BiMoO4 (Cmcm)
functional: r²SCAN+rVV10
total magnetic moment per atom: 0.00 μB per atom

indium niobium oxide (In2NbO5) (Cmm2)
functional: r2SCAN
total magnetic moment per atom: 0.00 μB per atom

Ba5CuC2O2 (P2/m)
functional: r2SCAN
remark: the magnetic order is undecided
total magnetic moment per atom: 0.11 μB per atom

MnCr2Te4 (Fd-3m)
functional: r²SCAN+rVV10
total magnetic moment per atom: 1.57 μB per atom